Computed values

Calculations on F substituting for O (2-fold site) in CdSO4 in Cmcm (1 in 24) with HSE06 hybrid DFT yield a calculated widest gap near the Fermi level of 4.516 eV and a calculated gap between filled and empty levels of 0.000 eV.

With HISS+SOC, we obtain for HfPt4S4Se6 in Cm a mean electron effective mass of 0.57 m_e.

Calculations on a Ru dopant on a Fe site in Sr3TiFe2O9 in P-3m1 (1 in every 6 substituted) with r2SCAN+rVV10 yield a substitution energy of 0.70 eV.

With r2SCAN meta-GGA, we obtain for TiCo5 in Cmmm (remark: doubtful) a volume of 11.4 Å³/atom.

Calculations on a Zn dopant on a Co site (site 2 of 3) in NbMoCo4 in P-6m2 (1 in every 24 substituted) with PBEsol+DMFT yield a largest lasting moment of a d shell in the paramagnet of 0.442 μB and a largest instantaneous moment of a d shell of 1.822 μB.

With r2SCAN meta-GGA, we obtain for Sc3Ru2IrAl3 in P-62m a lattice constant a of 6.732 Å and a lattice constant c of 3.884 Å.

Calculations on RhPd4 in R-3m with GAM yield a density of states within about 0.2 eV of the Fermi level of 2.096 states/eV per atom.

Calculations on a neutral Zn vacancy in a sheet of PbZnTe2 (36-atom cell) with PBEsol+D3 (remark: doubtful) yield a work function of 5.60 eV.

With r2SCAN meta-GGA, we obtain for a neutral vacant Cu site (site 1 of 2) in Ag3Cu2Al in P3m1 (24 atoms per supercell, pure elements as reference) (remark: doubtful) a formation energy of 0.89 eV.

With PET-OMAD-S (machine-learned potential), we obtain for the (100) surface of ZrS in P4/nmm (5.4 Å film) a surface energy of 1.33 J/m2.

Calculations on Ga substituting for Zn in BaCaZnS3 in Cmcm (1 in 6) with HSE06 hybrid DFT yield a substitution energy of 1.53 eV.

Calculations on a (100)-oriented surface of Ta5Mo2 in I4/mmm (4.8 Å thin film) with EAM (force field) yield a surface energy of 2.43 J/m2.

Calculations on a Cu dopant on a Zn site (3-fold site) in MgZn2WO6 in R3 (1 in every 8 substituted) with vdW-DF2 (remark: doubtful: it includes the strain energy of another functional's geometry) yield a substitution energy of 2.33 eV.

With r2SCAN meta-GGA, we obtain for HfNbMn2 in P4/mmm a lattice constant a of 3.095 Å and a lattice constant c of 6.217 Å.

Calculations on Ca2Sc3Se6 in C2/m with DFT (PBEsol) yield a volume of 23.5 Å³/atom.

With r2SCAN meta-GGA, we obtain for a (110)-oriented surface of CoPt3Cu2 in Pmm2 (4.3 Å thin film) a surface energy of 1.66 J/m2.

With r2SCAN+D3(BJ), we obtain for a Mg dopant on a W site in 2H-tungsten diselenide (1 in every 8 substituted) a lattice constant a of 3.346 Å, a lattice constant c of 12.96 Å, a mean distance from the doped site to its 6 nearest neighbours of 2.605 Å and a change in volume per atom of 1.977 %.

Calculations on a S dopant on a N site in Ga5NPAs3 in Imm2 (1 in every 5 substituted) with r2SCAN meta-GGA yield a calculated widest gap near the Fermi level of 0.584 eV and a calculated gap between filled and empty levels of 0.000 eV.

With AM05, we obtain for ZnWO4 in P2/c a calculated widest gap near the Fermi level of 2.874 eV and a calculated gap between filled and empty levels of 2.874 eV.

Calculations on ordered Cd0.5Zn0.5Se0.5Te0.5 in I212121 with DD-r2SCANH yield a calculated widest gap near the Fermi level of 1.808 eV and a calculated gap between filled and empty levels of 1.808 eV.

Calculations on an O dopant on a F site (2-fold site) in Zn2SiF8 in C2/m (1 in every 24 substituted) with r2SCAN meta-GGA (remark: doubtful: it includes the strain energy of another functional's geometry) yield a substitution energy of 3.61 eV.

Calculations on CuRe2Co3Si3 in Amm2 with LAK (remark: doubtful: it includes the strain energy of another functional's geometry) yield an energy of mixing from ReCoSi and CuCoSi in the P-62m structure of 86.22 meV/atom.

With r2SCAN meta-GGA, we obtain for In6P3As2Sb in P1 a lattice constant a of 6.079 Å, a lattice constant b of 7.448 Å and a lattice constant c of 8.597 Å.

Calculations on ordered Pb2GeTe0.5Se2.5 in C2/m with r2SCAN meta-GGA (remark: doubtful: this method may have relaxed the cell to another structure than the given one) yield a volume of 28.1 Å³/atom.